According to PET-OMat-S (machine-learned potential), zinc-blende ZnSe in F-43m (+3% uniaxial strain along [001], other dimensions held) has a strain energy of 5.285 meV/atom and a σ (uniaxial, tension positive) of 2.335 GPa.
According to DFT-PBEsol, sodium metaborate (NaBO2) in No. 36 (-1.5% uniaxial strain along [010]) has a strain energy of 0.476 meV/atom and a σ (uniaxial, tension positive) of -0.748 GPa.
According to DFT (LDA), AlB3N4 in P-43m (+1.5% uniaxial strain along [111]) has a strain energy of 3.113 meV/atom and a σ (uniaxial, tension positive) of 10.10 GPa.
At the PET-OMat-S (machine-learned potential) level, zinc-blende BP in F-43m (-1% biaxial strain in the (110) plane) shows a strain energy of 2.885 meV/atom and an avg. in-plane stress (+ = tension) of -4.052 GPa.
At the DFT-r2SCAN level, Zn2Mg2SeTe3 in No. 160 (-1% uniaxial strain along [11-20]) shows a strain energy of 0.514 meV/atom and a σ (uniaxial, tension positive) of -0.566 GPa.
At the PET-OMAD-S (machine-learned potential) level, AuIn2 in No. 225 (+1.6% uniaxial strain along [111], other dimensions held) shows a strain energy of 1.601 meV/atom and a σ (uniaxial, tension positive) of 1.384 GPa.
At the vdW-DF level, zinc-blende magnesium selenide (+3% biaxial strain in the (001) plane) shows a strain energy of 7.039 meV/atom and an avg. in-plane stress (+ = tension) of 1.291 GPa.
At the PET-MAD-S 1.6+D3(BJ) (machine-learned potential) level, Li2GeSe3 in Imm2 (+2% biaxial strain in the (001) plane) shows a strain energy of 2.454 meV/atom and an avg. in-plane stress (+ = tension) of 0.826 GPa.
At the PET-OMat-S (machine-learned potential) level, GaAl3P3Sb in No. 8 (-3% uniaxial strain along [010], other dimensions held) shows a strain energy of 8.097 meV/atom and a σ (uniaxial, tension positive) of -3.713 GPa.
According to DFT (LDA), 1T-platinum disulphide (+3% biaxial strain in the (10-10) plane, other dimensions held) has a strain energy of 15.21 meV/atom and an avg. in-plane stress (+ = tension) of 4.696 GPa.
According to DFT (LDA), cesium hexafluoroiodate(V) (CsIF6) in No. 148 (-2% biaxial strain in the (10-10) plane) has a strain energy of 2.381 meV/atom and an avg. in-plane stress (+ = tension) of -1.212 GPa.
At the DFT (LDA) level, TiAuIn in No. 216 (+3% biaxial strain in the (001) plane) shows a strain energy of 16.21 meV/atom and an avg. in-plane stress (+ = tension) of 4.644 GPa.
According to PET-OMat-S (machine-learned potential), L12-ordered CoPt3 (+1.2% shear strain between [110] and [001]) has a strain energy of 0.679 meV/atom and a τ_shear of 1.226 GPa.
At the DFT-PBEsol level, zinc indium selenide (ZnIn2Se4) in No. 111 (+1% biaxial strain in the (001) plane) shows a strain energy of 0.797 meV/atom and an avg. in-plane stress (+ = tension) of 0.474 GPa.
At the MEAM (force field) level, L12 CrNi3 in Pm-3m (+2% uniaxial strain along [001], other dimensions held) shows a strain energy of 3.319 meV/atom and a σ (uniaxial, tension positive) of 4.709 GPa.
At the DFT-r2SCAN level, bct elemental silicon in No. 139 (+1.5% uniaxial strain along [001]) shows a strain energy of 2.657 meV/atom and a σ (uniaxial, tension positive) of 2.660 GPa.